Relaxed structures from a DFT study of an adlayer of NO on Al/Ru-terminated RuAl(110)

They can include metastable forms and reference structures, such as a clean host or a free molecule. Learned potentials proposed many of the starting structures, and made any amorphous part.

A slab (Al32NORu32), relaxed in rev-vdW-DF2 with the first 32 atoms held:
66
Lattice="10.3674 0 0 -3.4558 9.7744 0 0 0 22.5" pbc="T T F"
Ru 0.864 1.222 6
Al 3.456 1.222 6
Ru 6.048 1.222 6
Al 8.639 1.222 6
Al 0 3.665 6
Ru 2.592 3.665 6
Al 5.184 3.665 6
Ru 7.776 3.665 6
Ru -0.864 6.109 6
Al 1.728 6.109 6
Ru 4.32 6.109 6
Al 6.912 6.109 6
Al -1.728 8.553 6
Ru 0.864 8.553 6
Al 3.456 8.553 6
Ru 6.048 8.553 6
Al 0 0 8.116
Ru 2.592 0 8.116
Al 5.184 0 8.116
Ru 7.776 0 8.116
Ru -0.864 2.444 8.116
Al 1.728 2.444 8.116
Ru 4.32 2.444 8.116
Al 6.912 2.444 8.116
Al -1.728 4.887 8.116
Ru 0.864 4.887 8.116
Al 3.456 4.887 8.116
Ru 6.048 4.887 8.116
Ru -2.592 7.331 8.116
Al 0 7.331 8.116
Ru 2.592 7.331 8.116
Al 5.184 7.331 8.116
Ru 0.88 1.211 10.206
Al 3.47 1.238 10.212
Ru 6.064 1.212 10.203
Al 8.652 1.239 10.216
Al -0.012 3.648 10.216
Al 5.17 3.648 10.212
Ru 2.576 3.674 10.203
Ru 7.76 3.676 10.206
Ru -0.85 6.097 10.203
Al 1.743 6.129 10.227
Ru 4.324 6.106 10.232
Al 6.923 6.127 10.212
Al -1.739 8.534 10.212
Al 3.441 8.532 10.228
Ru 0.86 8.555 10.232
Ru 6.034 8.565 10.203
Ru 2.574 0.013 12.281
Al 5.181 0.015 12.322
Ru 7.785 0.014 12.28
Ru -0.864 2.444 12.315
Al 1.728 2.45 12.338
Ru 4.32 2.444 12.317
Al 6.912 2.438 12.338
Al -1.722 4.889 12.338
Ru 0.854 4.873 12.28
Al 3.458 4.872 12.322
Ru 6.065 4.875 12.281
Ru -2.592 7.331 12.317
Al -0.014 7.328 12.322
Al 5.199 7.334 12.322
Al 6.905 9.773 12.338
Ru 2.592 7.331 12.617
N 2.592 7.333 14.385
O 2.592 7.336 15.554

A slab (Al32NORu32), relaxed in rev-vdW-DF2 with the first 32 atoms held:
66
Lattice="10.3674 0 0 -3.4558 9.7744 0 0 0 22.5" pbc="T T F"
Ru 0.864 1.222 6
Al 3.456 1.222 6
Ru 6.048 1.222 6
Al 8.639 1.222 6
Al 0 3.665 6
Ru 2.592 3.665 6
Al 5.184 3.665 6
Ru 7.776 3.665 6
Ru -0.864 6.109 6
Al 1.728 6.109 6
Ru 4.32 6.109 6
Al 6.912 6.109 6
Al -1.728 8.553 6
Ru 0.864 8.553 6
Al 3.456 8.553 6
Ru 6.048 8.553 6
Al 0 0 8.116
Ru 2.592 0 8.116
Al 5.184 0 8.116
Ru 7.776 0 8.116
Ru -0.864 2.444 8.116
Al 1.728 2.444 8.116
Ru 4.32 2.444 8.116
Al 6.912 2.444 8.116
Al -1.728 4.887 8.116
Ru 0.864 4.887 8.116
Al 3.456 4.887 8.116
Ru 6.048 4.887 8.116
Ru -2.592 7.331 8.116
Al 0 7.331 8.116
Ru 2.592 7.331 8.116
Al 5.184 7.331 8.116
Ru 0.86 1.227 10.215
Al 3.465 1.215 10.213
Ru 6.046 1.225 10.207
Al 8.632 1.212 10.183
Ru 2.585 3.667 10.215
Al 5.184 3.665 10.212
Ru 7.781 3.664 10.215
Ru -0.86 6.104 10.215
Al 1.735 6.119 10.183
Ru 4.321 6.106 10.207
Al 6.902 6.116 10.213
Al -1.728 8.553 10.212
Ru 0.861 8.553 10.207
Al 3.456 8.553 10.228
Ru 6.051 8.552 10.207
Al 0 3.666 10.25
Al 0.022 0.016 12.345
Ru 7.815 0.056 12.295
Al 1.825 2.375 12.28
Ru 4.357 2.43 12.305
Al 6.919 2.47 12.345
Al 3.448 4.861 12.345
Ru 6.01 4.901 12.305
Al 8.542 4.956 12.28
Al -0.022 7.315 12.345
Ru 2.552 7.275 12.295
Al 5.144 7.359 12.347
Ru 7.75 7.362 12.305
Ru -0.839 9.744 12.305
Al 1.768 9.746 12.347
Ru -0.84 2.478 12.434
Ru 0.839 4.853 12.433
N -0.001 3.666 13.746
O -0.001 3.667 14.956

A slab (Al32NORu32), relaxed in rev-vdW-DF2 with the first 32 atoms held:
66
Lattice="10.3674 0 0 -3.4558 9.7744 0 0 0 22.5" pbc="T T F"
Ru 0.864 1.222 6
Al 3.456 1.222 6
Ru 6.048 1.222 6
Al 8.639 1.222 6
Al 0 3.665 6
Ru 2.592 3.665 6
Al 5.184 3.665 6
Ru 7.776 3.665 6
Ru -0.864 6.109 6
Al 1.728 6.109 6
Ru 4.32 6.109 6
Al 6.912 6.109 6
Al -1.728 8.553 6
Ru 0.864 8.553 6
Al 3.456 8.553 6
Ru 6.048 8.553 6
Al 0 0 8.116
Ru 2.592 0 8.116
Al 5.184 0 8.116
Ru 7.776 0 8.116
Ru -0.864 2.444 8.116
Al 1.728 2.444 8.116
Ru 4.32 2.444 8.116
Al 6.912 2.444 8.116
Al -1.728 4.887 8.116
Ru 0.864 4.887 8.116
Al 3.456 4.887 8.116
Ru 6.048 4.887 8.116
Ru -2.592 7.331 8.116
Al 0 7.331 8.116
Ru 2.592 7.331 8.116
Al 5.184 7.331 8.116
Ru 0.874 1.215 10.218
Al 3.478 1.243 10.18
Ru 6.052 1.218 10.208
Al 8.635 1.221 10.21
Al -0.012 3.664 10.193
Ru 2.585 3.67 10.207
Al 5.178 3.663 10.227
Ru 7.768 3.658 10.195
Al 1.734 6.112 10.211
Ru 4.321 6.109 10.206
Al 6.902 6.099 10.201
Ru 0.843 8.549 10.242
Ru 6.053 8.547 10.219
Al -1.734 8.552 10.233
Al 3.454 8.556 10.195
Ru -0.867 6.133 10.259
Al 10.252 0.079 12.297
Al 1.722 2.408 12.345
Ru 4.295 2.409 12.31
Al 6.895 2.447 12.342
Ru 9.487 2.484 12.295
Ru 0.906 4.808 12.278
Ru 6.069 4.893 12.306
Al 8.627 4.892 12.297
Ru 2.682 7.329 12.292
Al 5.24 7.332 12.336
Al 1.708 9.767 12.33
Ru 4.273 9.766 12.301
Ru 2.558 0 12.386
Al 3.487 4.869 12.351
Al 0.178 7.232 12.411
Ru -2.595 7.446 12.416
N -1.63 8.558 13.693
O -0.888 7.386 13.968

A slab (Al32NORu32), relaxed in rev-vdW-DF2 with the first 32 atoms held:
66
Lattice="10.3674 0 0 -3.4558 9.7744 0 0 0 22.5" pbc="T T F"
Ru 0.864 1.222 6
Al 3.456 1.222 6
Ru 6.048 1.222 6
Al 8.639 1.222 6
Al 0 3.665 6
Ru 2.592 3.665 6
Al 5.184 3.665 6
Ru 7.776 3.665 6
Ru -0.864 6.109 6
Al 1.728 6.109 6
Ru 4.32 6.109 6
Al 6.912 6.109 6
Al -1.728 8.553 6
Ru 0.864 8.553 6
Al 3.456 8.553 6
Ru 6.048 8.553 6
Al 0 0 8.116
Ru 2.592 0 8.116
Al 5.184 0 8.116
Ru 7.776 0 8.116
Ru -0.864 2.444 8.116
Al 1.728 2.444 8.116
Ru 4.32 2.444 8.116
Al 6.912 2.444 8.116
Al -1.728 4.887 8.116
Ru 0.864 4.887 8.116
Al 3.456 4.887 8.116
Ru 6.048 4.887 8.116
Ru -2.592 7.331 8.116
Al 0 7.331 8.116
Ru 2.592 7.331 8.116
Al 5.184 7.331 8.116
Ru 0.858 1.219 10.201
Al 3.437 1.21 10.185
Ru 6.04 1.234 10.221
Al 8.642 1.219 10.211
Al 0 3.659 10.196
Al 5.18 3.669 10.225
Ru 7.763 3.668 10.221
Ru -0.864 6.105 10.21
Al 1.722 6.112 10.205
Al 6.916 6.13 10.185
Al -1.725 8.551 10.229
Ru 0.869 8.554 10.21
Al 3.462 8.556 10.195
Ru 6.05 8.558 10.201
Ru 2.609 3.673 10.251
Ru 4.317 6.092 10.25
Ru 2.613 0.041 12.304
Ru -0.818 2.438 12.295
Al 7.026 2.364 12.32
Al 1.74 2.451 12.308
Ru 0.772 4.909 12.282
Al 5.182 7.317 12.308
Ru 7.744 7.297 12.303
Ru 2.541 7.41 12.281
Ru 4.34 9.733 12.296
Al -3.433 9.758 12.34
Al 5.194 0.038 12.361
Ru 4.39 2.448 12.383
Ru 6.068 4.821 12.383
Al 8.608 4.865 12.362
Al 3.285 5.008 12.419
Al -0.044 7.362 12.361
N 4.97 3.817 13.627
O 3.933 4.545 14.131

A slab (Al32N4O4Ru32), relaxed in rev-vdW-DF2 with the first 32 atoms held:
72
Lattice="10.3674 0 0 -3.4558 9.7744 0 0 0 22.5" pbc="T T F"
Ru 0.864 1.222 6
Al 3.456 1.222 6
Ru 6.048 1.222 6
Al 8.639 1.222 6
Al 0 3.665 6
Ru 2.592 3.665 6
Al 5.184 3.665 6
Ru 7.776 3.665 6
Ru -0.864 6.109 6
Al 1.728 6.109 6
Ru 4.32 6.109 6
Al 6.912 6.109 6
Al -1.728 8.553 6
Ru 0.864 8.553 6
Al 3.456 8.553 6
Ru 6.048 8.553 6
Al 0 0 8.116
Ru 2.592 0 8.116
Al 5.184 0 8.116
Ru 7.776 0 8.116
Ru -0.864 2.444 8.116
Al 1.728 2.444 8.116
Ru 4.32 2.444 8.116
Al 6.912 2.444 8.116
Al -1.728 4.887 8.116
Ru 0.864 4.887 8.116
Al 3.456 4.887 8.116
Ru 6.048 4.887 8.116
Ru -2.592 7.331 8.116
Al 0 7.331 8.116
Ru 2.592 7.331 8.116
Al 5.184 7.331 8.116
Ru 0.864 1.222 10.233
Al 3.453 1.218 10.236
Ru 6.047 1.222 10.188
Al 8.642 1.226 10.236
Al -0.003 3.662 10.236
Ru 2.592 3.666 10.188
Al 5.186 3.67 10.236
Ru 7.776 3.665 10.233
Ru -0.864 6.109 10.188
Al 1.73 6.113 10.236
Ru 4.32 6.109 10.233
Al 6.909 6.105 10.236
Al 3.453 8.549 10.236
Al -1.725 8.557 10.236
Ru 0.864 8.553 10.233
Ru 6.047 8.553 10.188
Al 5.189 0.008 12.303
Ru 7.775 0.001 12.288
Ru 4.32 2.444 12.288
Al 6.906 2.437 12.304
Al 1.733 2.452 12.304
Al -1.723 4.895 12.304
Ru 0.864 4.888 12.288
Al 3.45 4.88 12.304
Ru -2.592 7.332 12.288
Al -0.005 7.324 12.304
Al 5.189 7.339 12.304
Al 6.906 9.768 12.304
Ru 2.591 0.001 12.59
Ru -0.864 2.444 12.59
Ru 6.047 4.888 12.59
Ru 2.591 7.332 12.59
N 2.594 0.002 14.357
N -0.863 2.443 14.357
N 6.051 4.891 14.357
N 2.594 7.333 14.357
O 2.596 0.005 15.527
O -0.862 2.442 15.527
O 6.054 4.895 15.527
O 2.596 7.336 15.527

A slab (Al32N4O4Ru32), relaxed in rev-vdW-DF2 with the first 32 atoms held:
72
Lattice="10.3674 0 0 -3.4558 9.7744 0 0 0 22.5" pbc="T T F"
Ru 0.864 1.222 6
Al 3.456 1.222 6
Ru 6.048 1.222 6
Al 8.639 1.222 6
Al 0 3.665 6
Ru 2.592 3.665 6
Al 5.184 3.665 6
Ru 7.776 3.665 6
Ru -0.864 6.109 6
Al 1.728 6.109 6
Ru 4.32 6.109 6
Al 6.912 6.109 6
Al -1.728 8.553 6
Ru 0.864 8.553 6
Al 3.456 8.553 6
Ru 6.048 8.553 6
Al 0 0 8.116
Ru 2.592 0 8.116
Al 5.184 0 8.116
Ru 7.776 0 8.116
Ru -0.864 2.444 8.116
Al 1.728 2.444 8.116
Ru 4.32 2.444 8.116
Al 6.912 2.444 8.116
Al -1.728 4.887 8.116
Ru 0.864 4.887 8.116
Al 3.456 4.887 8.116
Ru 6.048 4.887 8.116
Ru -2.592 7.331 8.116
Al 0 7.331 8.116
Ru 2.592 7.331 8.116
Al 5.184 7.331 8.116
Ru 0.867 1.217 10.216
Al 3.468 1.24 10.22
Ru 6.044 1.227 10.212
Al 8.649 1.239 10.231
Al -0.007 3.646 10.24
Ru 2.597 3.665 10.213
Al 5.177 3.658 10.247
Ru 7.762 3.676 10.233
Ru -0.851 6.096 10.184
Al 1.739 6.125 10.231
Ru 4.333 6.101 10.233
Al 6.918 6.12 10.228
Al -1.743 8.533 10.225
Al 3.439 8.541 10.24
Ru 0.857 8.555 10.216
Ru 6.03 8.562 10.184
Ru 2.597 0.011 12.269
Ru 7.796 0 12.284
Al 6.914 2.445 12.277
Al 1.712 2.468 12.286
Al -1.714 4.886 12.294
Ru 0.854 4.909 12.284
Al 3.452 4.892 12.278
Al -0.036 7.336 12.307
Al 5.175 7.346 12.294
Ru 7.774 7.331 12.303
Al -3.442 9.745 12.307
Al 1.753 9.77 12.285
Ru 4.293 2.409 12.618
Ru 9.511 2.42 12.617
Ru 6.064 4.914 12.574
Ru 2.564 7.333 12.617
N 6.105 4.969 14.34
N 4.254 2.352 14.386
N 9.415 2.49 14.38
N 2.658 7.272 14.382
O 9.351 2.545 15.547
O 6.134 5.008 15.51
O 2.728 7.234 15.549
O 4.227 2.309 15.554

A slab (Al32N4O4Ru32), relaxed in rev-vdW-DF2 with the first 32 atoms held:
72
Lattice="10.3674 0 0 -3.4558 9.7744 0 0 0 22.5" pbc="T T F"
Ru 0.864 1.222 6
Al 3.456 1.222 6
Ru 6.048 1.222 6
Al 8.639 1.222 6
Al 0 3.665 6
Ru 2.592 3.665 6
Al 5.184 3.665 6
Ru 7.776 3.665 6
Ru -0.864 6.109 6
Al 1.728 6.109 6
Ru 4.32 6.109 6
Al 6.912 6.109 6
Al -1.728 8.553 6
Ru 0.864 8.553 6
Al 3.456 8.553 6
Ru 6.048 8.553 6
Al 0 0 8.116
Ru 2.592 0 8.116
Al 5.184 0 8.116
Ru 7.776 0 8.116
Ru -0.864 2.444 8.116
Al 1.728 2.444 8.116
Ru 4.32 2.444 8.116
Al 6.912 2.444 8.116
Al -1.728 4.887 8.116
Ru 0.864 4.887 8.116
Al 3.456 4.887 8.116
Ru 6.048 4.887 8.116
Ru -2.592 7.331 8.116
Al 0 7.331 8.116
Ru 2.592 7.331 8.116
Al 5.184 7.331 8.116
Ru 0.874 1.214 10.21
Al 3.473 1.245 10.236
Ru 6.058 1.214 10.21
Al 8.657 1.245 10.236
Al -0.016 3.642 10.236
Al 5.168 3.642 10.236
Ru 2.582 3.672 10.21
Ru 7.766 3.672 10.21
Ru -0.854 6.102 10.21
Al 1.745 6.132 10.236
Ru 4.33 6.102 10.21
Al 6.929 6.132 10.236
Al -1.744 8.529 10.236
Al 3.44 8.529 10.236
Ru 0.855 8.559 10.21
Ru 6.038 8.559 10.21
Al 0.001 -0.001 12.281
Ru 2.592 -0.001 12.282
Al 5.184 -0.001 12.281
Ru 7.776 -0.001 12.282
Al 1.729 2.443 12.281
Al 6.913 2.443 12.281
Al -1.727 4.887 12.281
Ru 0.865 4.887 12.282
Al 3.456 4.886 12.281
Ru 6.048 4.887 12.282
Al 0.001 7.331 12.281
Al 5.185 7.331 12.281
Ru -0.863 2.443 12.639
Ru 4.321 2.443 12.639
Ru -2.591 7.33 12.639
Ru 2.593 7.33 12.639
N -0.863 2.445 14.408
N 4.32 2.445 14.408
N -2.591 7.332 14.408
N 2.593 7.332 14.408
O -0.862 2.448 15.577
O 4.321 2.447 15.577
O -2.591 7.334 15.577
O 2.593 7.335 15.577

A slab (Al32N4O4Ru32), relaxed in rev-vdW-DF2 with the first 32 atoms held:
72
Lattice="10.3674 0 0 -3.4558 9.7744 0 0 0 22.5" pbc="T T F"
Ru 0.864 1.222 6
Al 3.456 1.222 6
Ru 6.048 1.222 6
Al 8.639 1.222 6
Al 0 3.665 6
Ru 2.592 3.665 6
Al 5.184 3.665 6
Ru 7.776 3.665 6
Ru -0.864 6.109 6
Al 1.728 6.109 6
Ru 4.32 6.109 6
Al 6.912 6.109 6
Al -1.728 8.553 6
Ru 0.864 8.553 6
Al 3.456 8.553 6
Ru 6.048 8.553 6
Al 0 0 8.116
Ru 2.592 0 8.116
Al 5.184 0 8.116
Ru 7.776 0 8.116
Ru -0.864 2.444 8.116
Al 1.728 2.444 8.116
Ru 4.32 2.444 8.116
Al 6.912 2.444 8.116
Al -1.728 4.887 8.116
Ru 0.864 4.887 8.116
Al 3.456 4.887 8.116
Ru 6.048 4.887 8.116
Ru -2.592 7.331 8.116
Al 0 7.331 8.116
Ru 2.592 7.331 8.116
Al 5.184 7.331 8.116
Ru 0.848 1.233 10.216
Al 3.455 1.225 10.227
Ru 6.046 1.22 10.236
Al 8.638 1.223 10.241
Al 0.001 3.662 10.227
Ru 2.608 3.654 10.217
Al 5.185 3.665 10.241
Ru 7.777 3.667 10.236
Ru -0.863 6.11 10.182
Al 1.732 6.106 10.22
Ru 4.336 6.098 10.216
Al 6.908 6.109 10.227
Al -1.732 8.555 10.22
Ru 0.863 8.551 10.182
Al 3.46 8.553 10.227
Ru 6.032 8.564 10.216
Al 1.728 2.443 12.287
Al 6.911 2.443 12.262
Al -1.72 4.899 12.287
Ru 0.855 4.908 12.288
Al 3.435 4.901 12.292
Ru -2.569 7.329 12.288
Al 0 7.33 12.316
Ru 2.568 7.332 12.288
Al 5.183 7.331 12.287
Al -3.436 9.76 12.292
Ru -0.855 9.752 12.288
Al 1.719 9.762 12.287
Ru 4.293 2.425 12.594
Ru -0.838 2.461 12.592
Ru 6.055 4.918 12.592
Ru 4.311 9.743 12.594
N 4.341 2.297 14.357
N -0.884 2.585 14.356
N 6.189 4.915 14.356
N 4.176 9.745 14.358
O 4.372 2.2 15.523
O -0.913 2.678 15.522
O 6.287 4.917 15.522
O 4.077 9.74 15.523

A slab (Al32N6O6Ru32), relaxed in rev-vdW-DF2 with the first 32 atoms held:
76
Lattice="10.3674 0 0 -3.4558 9.7744 0 0 0 22.5" pbc="T T F"
Ru 0.864 1.222 6
Al 3.456 1.222 6
Ru 6.048 1.222 6
Al 8.639 1.222 6
Al 0 3.665 6
Ru 2.592 3.665 6
Al 5.184 3.665 6
Ru 7.776 3.665 6
Ru -0.864 6.109 6
Al 1.728 6.109 6
Ru 4.32 6.109 6
Al 6.912 6.109 6
Al -1.728 8.553 6
Ru 0.864 8.553 6
Al 3.456 8.553 6
Ru 6.048 8.553 6
Al 0 0 8.116
Ru 2.592 0 8.116
Al 5.184 0 8.116
Ru 7.776 0 8.116
Ru -0.864 2.444 8.116
Al 1.728 2.444 8.116
Ru 4.32 2.444 8.116
Al 6.912 2.444 8.116
Al -1.728 4.887 8.116
Ru 0.864 4.887 8.116
Al 3.456 4.887 8.116
Ru 6.048 4.887 8.116
Ru -2.592 7.331 8.116
Al 0 7.331 8.116
Ru 2.592 7.331 8.116
Al 5.184 7.331 8.116
Ru 0.864 1.222 10.232
Al 3.455 1.211 10.239
Ru 6.048 1.222 10.241
Al 8.64 1.232 10.239
Ru 2.62 3.646 10.211
Al 0.006 3.662 10.225
Al 5.194 3.67 10.239
Ru 7.779 3.67 10.231
Ru -0.864 6.109 10.172
Al 1.733 6.104 10.226
Ru 4.32 6.109 10.232
Al 6.906 6.113 10.225
Ru 0.861 8.547 10.231
Al 3.446 8.548 10.239
Al -1.734 8.556 10.226
Ru 6.02 8.572 10.211
Al 1.729 2.447 12.275
Al 6.926 2.464 12.264
Al -1.715 4.906 12.285
Ru 0.856 4.893 12.277
Al 3.453 4.884 12.275
Ru -2.584 7.325 12.277
Al -0.013 7.312 12.285
Al 5.187 7.333 12.275
Al 1.713 9.754 12.264
Al 6.91 9.77 12.275
Ru 7.773 0.001 12.58
Ru 4.321 2.442 12.58
Ru -0.84 2.474 12.588
Ru 6.068 4.92 12.588
Ru 2.571 7.298 12.588
Ru -0.888 9.744 12.588
N 7.687 0.058 14.348
N 4.405 2.378 14.348
N -0.776 2.569 14.353
N 6.136 5.012 14.353
N 2.502 7.2 14.353
N -0.959 9.645 14.353
O 7.625 0.098 15.514
O 4.464 2.331 15.515
O -0.724 2.647 15.52
O 6.192 5.088 15.52
O 2.445 7.118 15.519
O -1.019 9.562 15.519

A slab (Al32N6O6Ru32), relaxed in rev-vdW-DF2 with the first 32 atoms held:
76
Lattice="10.3674 0 0 -3.4558 9.7744 0 0 0 22.5" pbc="T T F"
Ru 0.864 1.222 6
Al 3.456 1.222 6
Ru 6.048 1.222 6
Al 8.639 1.222 6
Al 0 3.665 6
Ru 2.592 3.665 6
Al 5.184 3.665 6
Ru 7.776 3.665 6
Ru -0.864 6.109 6
Al 1.728 6.109 6
Ru 4.32 6.109 6
Al 6.912 6.109 6
Al -1.728 8.553 6
Ru 0.864 8.553 6
Al 3.456 8.553 6
Ru 6.048 8.553 6
Al 0 0 8.116
Ru 2.592 0 8.116
Al 5.184 0 8.116
Ru 7.776 0 8.116
Ru -0.864 2.444 8.116
Al 1.728 2.444 8.116
Ru 4.32 2.444 8.116
Al 6.912 2.444 8.116
Al -1.728 4.887 8.116
Ru 0.864 4.887 8.116
Al 3.456 4.887 8.116
Ru 6.048 4.887 8.116
Ru -2.592 7.331 8.116
Al 0 7.331 8.116
Ru 2.592 7.331 8.116
Al 5.184 7.331 8.116
Ru 0.876 1.216 10.206
Al 3.454 1.213 10.225
Ru 6.059 1.216 10.206
Al 8.638 1.212 10.225
Al 0.002 3.674 10.225
Ru 2.581 3.671 10.206
Al 5.186 3.675 10.225
Ru 7.765 3.671 10.206
Ru -0.878 6.117 10.234
Al 1.716 6.1 10.238
Ru 4.306 6.117 10.234
Al 6.9 6.099 10.239
Ru 0.878 8.544 10.234
Ru 6.062 8.544 10.235
Al -1.716 8.562 10.238
Al 3.467 8.562 10.239
Al 0.012 0.009 12.266
Al 5.196 0.009 12.266
Ru -0.863 2.443 12.277
Al 1.729 2.443 12.273
Ru 4.32 2.443 12.277
Al 6.912 2.443 12.273
Al 3.445 4.878 12.266
Al 8.628 4.878 12.266
Al -0.001 7.33 12.263
Al 5.183 7.33 12.263
Ru 2.614 0.038 12.605
Ru 7.797 0.038 12.606
Ru 0.843 4.848 12.606
Ru 6.026 4.848 12.607
Ru -2.593 7.331 12.568
Ru 2.591 7.331 12.568
N 2.593 7.329 14.339
N 7.775 7.329 14.339
N 2.774 0.067 14.368
N 7.958 0.068 14.368
N 0.691 4.809 14.369
N 5.873 4.808 14.37
O 2.897 0.093 15.531
O 8.083 0.097 15.531
O 0.572 4.772 15.532
O 5.752 4.77 15.532
O 2.592 7.327 15.509
O 7.774 7.329 15.509

A slab (Al32N6O6Ru32), relaxed in rev-vdW-DF2 with the first 32 atoms held:
76
Lattice="10.3674 0 0 -3.4558 9.7744 0 0 0 22.5" pbc="T T F"
Ru 0.864 1.222 6
Al 3.456 1.222 6
Ru 6.048 1.222 6
Al 8.639 1.222 6
Al 0 3.665 6
Ru 2.592 3.665 6
Al 5.184 3.665 6
Ru 7.776 3.665 6
Ru -0.864 6.109 6
Al 1.728 6.109 6
Ru 4.32 6.109 6
Al 6.912 6.109 6
Al -1.728 8.553 6
Ru 0.864 8.553 6
Al 3.456 8.553 6
Ru 6.048 8.553 6
Al 0 0 8.116
Ru 2.592 0 8.116
Al 5.184 0 8.116
Ru 7.776 0 8.116
Ru -0.864 2.444 8.116
Al 1.728 2.444 8.116
Ru 4.32 2.444 8.116
Al 6.912 2.444 8.116
Al -1.728 4.887 8.116
Ru 0.864 4.887 8.116
Al 3.456 4.887 8.116
Ru 6.048 4.887 8.116
Ru -2.592 7.331 8.116
Al 0 7.331 8.116
Ru 2.592 7.331 8.116
Al 5.184 7.331 8.116
Ru 0.873 1.218 10.229
Al 3.461 1.222 10.244
Ru 6.052 1.221 10.236
Al 8.644 1.232 10.237
Al 0.013 3.652 10.226
Ru 2.611 3.652 10.205
Al 5.185 3.659 10.206
Ru 7.796 3.672 10.225
Ru -0.87 6.1 10.19
Al 1.731 6.112 10.224
Ru 4.32 6.116 10.233
Al 6.908 6.121 10.222
Al -1.74 8.552 10.208
Ru 0.852 8.556 10.234
Al 3.436 8.552 10.229
Ru 6.02 8.566 10.237
Al 5.163 0.001 12.262
Al 10.361 0.004 12.258
Al 1.75 2.438 12.27
Al 6.939 2.444 12.267
Al -1.657 4.864 12.281
Ru 0.874 4.883 12.282
Al 3.446 4.89 12.259
Al 0.006 7.303 12.281
Al 5.093 7.392 12.284
Ru 6.119 4.896 12.362
Ru -2.566 7.261 12.365
Ru 7.763 0.018 12.582
Ru -0.831 2.468 12.606
Ru 4.353 2.504 12.596
Ru 2.556 7.304 12.598
Ru -0.903 9.728 12.578
N 6.343 6.505 13.525
N -0.925 9.657 14.347
N 7.736 0.043 14.353
N -0.666 2.504 14.369
N 4.501 2.493 14.363
N 2.472 7.226 14.365
O 6.69 6.268 14.701
O 7.716 0.059 15.521
O -0.541 2.544 15.53
O 4.608 2.492 15.525
O 2.405 7.168 15.53
O -0.947 9.604 15.514

A slab (Al32N6O6Ru32), relaxed in rev-vdW-DF2 with the first 32 atoms held:
76
Lattice="10.3674 0 0 -3.4558 9.7744 0 0 0 22.5" pbc="T T F"
Ru 0.864 1.222 6
Al 3.456 1.222 6
Ru 6.048 1.222 6
Al 8.639 1.222 6
Al 0 3.665 6
Ru 2.592 3.665 6
Al 5.184 3.665 6
Ru 7.776 3.665 6
Ru -0.864 6.109 6
Al 1.728 6.109 6
Ru 4.32 6.109 6
Al 6.912 6.109 6
Al -1.728 8.553 6
Ru 0.864 8.553 6
Al 3.456 8.553 6
Ru 6.048 8.553 6
Al 0 0 8.116
Ru 2.592 0 8.116
Al 5.184 0 8.116
Ru 7.776 0 8.116
Ru -0.864 2.444 8.116
Al 1.728 2.444 8.116
Ru 4.32 2.444 8.116
Al 6.912 2.444 8.116
Al -1.728 4.887 8.116
Ru 0.864 4.887 8.116
Al 3.456 4.887 8.116
Ru 6.048 4.887 8.116
Ru -2.592 7.331 8.116
Al 0 7.331 8.116
Ru 2.592 7.331 8.116
Al 5.184 7.331 8.116
Ru 0.876 1.213 10.211
Al 3.452 1.218 10.233
Ru 6.034 1.231 10.228
Al 8.631 1.212 10.232
Al 0.007 3.676 10.232
Ru 2.604 3.657 10.229
Al 5.186 3.67 10.233
Ru 7.762 3.675 10.21
Ru -0.877 6.119 10.228
Al 1.72 6.099 10.232
Ru 4.332 6.101 10.211
Al 6.908 6.105 10.233
Ru 6.06 8.544 10.229
Al -1.726 8.557 10.233
Ru 0.85 8.562 10.21
Al 3.462 8.563 10.232
Al 10.347 0.011 12.272
Al 6.925 2.432 12.272
Ru 9.501 2.445 12.287
Al 1.71 2.46 12.272
Al -1.712 4.879 12.272
Al 3.435 4.899 12.272
Al 0.013 7.319 12.272
Ru 2.59 7.332 12.287
Al 5.166 7.347 12.272
Al 1.744 9.766 12.272
Ru 2.59 0.002 12.582
Ru 7.773 0.002 12.619
Ru 4.318 2.445 12.553
Ru 0.861 4.889 12.619
Ru 6.045 4.889 12.582
Ru 7.774 7.332 12.553
N 4.324 2.442 14.325
N -2.587 7.33 14.325
N 2.588 0.004 14.355
N 0.867 4.885 14.386
N 6.045 4.891 14.355
N 4.323 9.773 14.386
O 2.586 0.008 15.523
O 4.331 2.439 15.495
O 6.045 4.893 15.523
O -2.58 7.327 15.495
O 0.873 4.882 15.556
O 4.329 9.77 15.556
